1. BiBe$_2$Au$_4$ in Cmcm, orthorhombic: r2SCAN formation energy per atom -0.07 eV per atom
2. Nb$_2$Zr in P-3m1, trigonal: r2SCAN+D4 formation energy per atom 0.07 eV per atom
3. InAu$_2$Tm$_2$ in P4$_2$/mnm, tetragonal: PBEsol formation energy per atom -0.86 eV per atom
4. Ba$_2$RuC$_{18}$H$_{18}$Cl$_6$ in P-1, triclinic: r2SCAN+rVV10 formation energy per atom -0.50 eV per atom